First-principles data

Formula & Symmetry & System & Method & Remark & Result & expt. \\
\hline
rhombohedral Bi$_{3}$Sb$_{2}$Te$_{5}$ & R$\bar{3}$m & +2% uniaxial strain along [0001] & r2SCAN meta-GGA & - & average DOS within approximately ±0.2 eV of the Fermi level 0.563 states/eV per atom & - \\
hexagonal quicksilver & P6/mmm & -1.6% uniaxial strain along [0001] & r2SCAN meta-GGA & doubtful & average DOS within approximately ±0.2 eV of the Fermi level 0.147 states/eV per atom & - \\
orthorhombic LuMo$_{2}$Fe$_{10}$ & Immm & - & DFT (PBE) & - & magnetization M 1.39 μB per atom & LuMo2Fe10 (ThMn12 type, I4/mmm): saturation moment per atom = 0.815 μB (4.2 K) \\
hexagonal ZrVS$_{4}$ & P$\bar{6}$m2 & +0.5% biaxial strain in the (0001) plane & PBE+D3(BJ) & - & calculated band gap 0.00 eV & - \\